Computed values

We ran LDA (VWN) on Mg6IrZn (I4/mmm) and found that its average DOS within approximately ±0.4 eV of the Fermi level is 0.333 states/eV per atom. We ran DFT-r2SCAN on a Cu-on-Mg substitution in Mg2AuZn3 (R-3m, #166) (1 in 8) (remark: doubtful) and found that its average DOS within approximately ±0.4 eV of the Fermi level is 0.213 states/eV per atom. When a Pt-on-Ni substitution in MoNiCu2 (P4mm, #99) (1 in 8) is calculated with DFT-r2SCAN, the average DOS within approximately ±0.4 eV of the Fermi level is 0.640 states/eV per atom. When the neutral Ag vacancy (site 2 of 2) in LaAu10Ag2 (P-1, #2) (26-atom cell) is calculated with WC, the average DOS within approximately ±0.4 eV of the Fermi level is 0.290 states/eV per atom. We ran GAM on MnFe6Co (I4/mmm, #139) and found that its average DOS within approximately ±0.4 eV of the Fermi level is 0.867 states/eV per atom, its spin polarization ratio near the Fermi energy is -41.47 % and its maximum local spin moment is 2.887 μB. When a Cl-on-S substitution in zirconium monosulfide (ZrS) (P4/nmm, #129) (1 in 16) is calculated with DFT-r2SCAN, the average DOS within approximately ±0.4 eV of the Fermi level is 0.554 states/eV per atom. When ScHfZr6 (Amm2) is calculated with DFT-r2SCAN, the average DOS within approximately ±0.4 eV of the Fermi level is 0.871 states/eV per atom. When ZrTa2Si2 (P4/mbm, #127) is calculated with r2SCAN+SOC, the average DOS within approximately ±0.4 eV of the Fermi level is 0.285 states/eV per atom. We ran DFT-r2SCAN on an Ir-on-Si substitution in hexagonal pentatitanium trisilicide (1 in 12) and found that its average DOS within approximately ±0.4 eV of the Fermi level is 0.725 states/eV per atom. We ran DFT-PBEsol on a Co-on-vanadium substitution in Nb4VC2N3 (P3m1, #156) (1 in 4) and found that its average DOS within approximately ±0.4 eV of the Fermi level is 0.412 states/eV per atom, its spin polarization ratio near the Fermi energy is 0.54 % and its maximum local spin moment is 0.648 μB. When a Sc-on-Ir substitution in CsCl-type IrAl (6.25% Sc) is calculated with DFT-HSE06, the average DOS within approximately ±0.4 eV of the Fermi level is 0.288 states/eV per atom. When a Tl-on-Ga substitution in Ti2GaC MAX phase (1 in 8) is calculated with MS-PBEl, the average DOS within approximately ±0.4 eV of the Fermi level is 0.360 states/eV per atom.